Simulation summary

## strontium chromium fluoride (SrCrF4) (space group I4/mcm, #140)
Boltzmann equation in the hybrid HSE06 results
remark: without scattering by spins
ratio of the lattice thermal conductivity in HSE06 at 300 K in the best direction to that in the worst: 1.1
lattice thermal conductivity in HSE06 at 300 K in the worst direction: 3.55 W/(m K)
mean lattice thermal conductivity at 300 K by the Boltzmann equation in HSE06: 3.66 W/(m K)

## Cs2GeMgTe4 (space group Fddd, #70)
Boltzmann equation in r²SCAN+rVV10 results
share of the lattice thermal conductivity that is tunnelling between modes at 300 K by the Boltzmann equation in r2SCAN: 19.51 %
ratio of the best direction's lattice thermal conductivity to the worst's at 300 K by the Boltzmann equation in r2SCAN: 2.13
lattice thermal conductivity in its worst direction at 300 K by the Boltzmann equation in r2SCAN: 0.30 W/(m K)
mean width of the phonons, as a share of their frequency, at 300 K by the Boltzmann equation in r2SCAN: 3.58 %
mean lattice thermal conductivity in r2SCAN with dispersion forces at 300 K: 0.43 W/(m K)